Computed values

Calculations on the reaction TiF4* → TiF3* + F* on Al-terminated γ-TiAl(110) precovered with 6.6 C2H5 per nm² (1.37 nm² of surface per periodic cell) with RPBE//rev-vdW-DF2 (remark: the surface itself rearranges; the layer rearranges into a higher form than its reference, and a lower one may exist; may include a further rebuilding of the surface) yield a transition-state energy relative to that on the clean surface, both referenced to the gas phase of 2.13 eV.
Calculations on the aqueous cleavage of the B-O bond of [BF3-OSiH3]⁻ (a cluster model of borosilicate glass) by acid hydrolysis with H3O⁺ (adduct-free direct pathway, 1 M etchant, 3 added explicit waters) with DLPNO-CCSD(T)/CBS//B3LYP-D4 plus ωB97M-V/SMD solvation (remark: this method missed its lab check) yield a ΔG‡ at 25 °C (maximum rise in G from the reactants or any prior minimum) of 95.0 kJ mol⁻¹ and a log10 k (Eyring, per bond, k in s⁻¹, 25 °C, 1 M etchant) of -3.9.
With ωB97X-D3(BJ), we obtain for the transition state of the gas-phase ligand exchange SiCl(CH3)3 + SiCl(CH3)3 → SiCl2(CH3)2 + Si(CH3)4 (singlet pathway, elementary step 1 of 2) a d(Si–C) for the bond broken by the reaction of 1.90 Å, a Mayer bond order of the Si–C bond broken in the reaction of 0.97, a d(Si–Cl) for the bond broken by the reaction of 2.73 Å, a Mayer bond order of the Si–Cl bond broken in the reaction of 0.39, a separation of the silicon and chlorine atoms between which the reaction forms a bond of 3.61 Å and a Mayer bond order (MBO) of the Si–Cl bond created during the reaction of 0.05.
With r2SCAN, we obtain for Si on Hf's site next to Ta on Hf's site in HfZrO4 (Pc) (polar orthorhombic phase, Hf and Zr in alternate (001) planes, charge -1) an atoms-in-molecules (AIM) charge of one oxygen atom 3.8 Å from the defect's center of -1.31 e, an atoms-in-molecules (AIM) charge of one hafnium atom 4.3 Å from the defect's center of 2.65 e, an atoms-in-molecules (AIM) charge of one oxygen atom 4.8 Å from the defect's center of -1.32 e, a q_Bader(Zr) averaged over 2 atoms 5.2 Å from the defect center of 2.66 e and an atoms-in-molecules (AIM) charge of one oxygen atom 5.9 Å from the defect's center of -1.32 e.